Calculated properties

Within r2SCAN+rVV10, Si(100)-(2×1) slab, one OH plus one H per dimer, every OH on the same row side, after F substitution of 0.8 OH per square nanometre (1.18 nm² slab cell) (remark: this method missed its lab check on level shifts) is found to have a highest occupied level of the slab's upper half (relative to vacuum) of -5.13 eV and a lowest unoccupied level of the slab's upper half (relative to vacuum) of -3.79 eV.
Within r2SCAN+rVV10, Br-substituted β-Ga2O3(010) (rearranged, initially clean, 2.9 O replaced per nm², 2 Br per replaced O) (1.37 nm² slab cell) (remark: a rebuilt layer, which a real surface needn't reach) is found to have a highest occupied level of the slab's upper half (relative to vacuum) of -7.00 eV and a lowest unoccupied level of the slab's upper half (relative to vacuum) of -4.09 eV.
Within HSE06//r2SCAN+rVV10, InGaZnO4 (amorphous, initially bare) after 2-for-1 substitution of Cl for O at 0.9 O sites per square nanometer (1.16 nm² slab cell) (remark: one patch of a glass that a learned potential made) is found to have a highest occupied level of the slab's upper half (relative to vacuum) of -8.11 eV and a lowest unoccupied level of the slab's upper half (relative to vacuum) of -5.19 eV.
Within r2SCAN+rVV10, a rearranged model of amorphous Al2O3 with OH termination in which fluorine replaces 5.4 OH groups per square nanometer (1.11 nm² slab cell) (remark: a rebuilt layer, which a real surface needn't reach; one patch of a glass that a learned potential made) is found to have a highest occupied level of the slab's upper half (relative to vacuum) of -7.43 eV and a lowest unoccupied level of the slab's upper half (relative to vacuum) of -2.28 eV.
HfO2 (amorphous, initially bare) after 2-for-1 substitution of Cl for O at 5.0 O sites per square nanometer (1.20 nm² slab cell) was studied in r2SCAN+rVV10 (remark: a rebuilt layer, which a real surface needn't reach; one patch of a glass that a learned potential made), where its highest occupied level of the slab's upper half (relative to vacuum) equals -8.31 eV and its lowest unoccupied level of the slab's upper half (relative to vacuum) equals -4.24 eV.
fluorinated bixbyite In2O3(111), with 3.4 bridging F per nm² (1.78 nm² slab cell) was studied in HSE06//r2SCAN+rVV10, where its highest occupied level of the slab's upper half (relative to vacuum) equals -7.94 eV and its lowest unoccupied level of the slab's upper half (relative to vacuum) equals -5.20 eV.
Within r2SCAN+rVV10, the surface formed by adsorbing HCl on bare MgO(100) at an areal density of 2.8 nm⁻² (1.41 nm² slab cell) (remark: a rebuilt layer, which a real surface needn't reach) is found to have a highest occupied level of the slab's upper half (relative to vacuum) of -7.13 eV and a lowest unoccupied level of the slab's upper half (relative to vacuum) of -2.18 eV.
Within r2SCAN+rVV10, rearranged F-containing amorphous SiO2 after replacement of 2.8 O/nm² with 2 F each (1.45 nm² slab cell) (remark: one patch of a glass that a learned potential made) is found to have a highest occupied level of the slab's upper half (relative to vacuum) of -9.40 eV and a lowest unoccupied level of the slab's upper half (relative to vacuum) of -2.43 eV.
a rearranged fluorinated (-111)-oriented monoclinic ZrO2 surface with F, after adsorption of 6.0 × 10¹⁴ HF molecules/cm² (1.33 nm² slab cell) was studied in r2SCAN+rVV10 (remark: a rebuilt layer, which a real surface needn't reach), where its highest occupied level of the slab's upper half (relative to vacuum) equals -9.05 eV and its lowest unoccupied level of the slab's upper half (relative to vacuum) equals -4.65 eV.
initially bare β-Si3N4(10-10), after replacing 3.0 N per nm² by 3 F each (1.32 nm² cell) was studied in r2SCAN+rVV10 (remark: a rebuilt layer, which a real surface needn't reach), where its highest occupied level of the slab's upper half (relative to vacuum) equals -6.97 eV and its lowest unoccupied level of the slab's upper half (relative to vacuum) equals -2.73 eV.
the initially bare (110) surface of rutile TiO2 after exchanging 0.9 oxygen atoms per square nanometer for 2 bromine atoms apiece (1.15 nm² slab cell) was studied in r2SCAN+rVV10 (remark: a rebuilt layer, which a real surface needn't reach; sensitive to the slab's thickness), where its highest occupied level of the slab's upper half (relative to vacuum) equals -7.82 eV and its lowest unoccupied level of the slab's upper half (relative to vacuum) equals -5.60 eV.
Within HSE06//r2SCAN+rVV10, hydroxylated wurtzite ZnO(0001) bearing 5.6 μ-OH per nm², after Cl replaced 0.9 OH per nm² (1.08 nm² slab cell) (remark: a rebuilt layer, which a real surface needn't reach; the polar slab has an unscreened field) is found to have a highest occupied level of the slab's upper half (relative to vacuum) of -5.77 eV and a lowest unoccupied level of the slab's upper half (relative to vacuum) of -2.88 eV.
Within r2SCAN+rVV10, AlN (10-10) surface, bare before adsorption, with 19.4 × 10¹⁴ H atoms/cm² adsorbed (0.93 nm² slab cell) (remark: a rebuilt layer, which a real surface needn't reach) is found to have a highest occupied level of the slab's upper half (relative to vacuum) of -6.90 eV.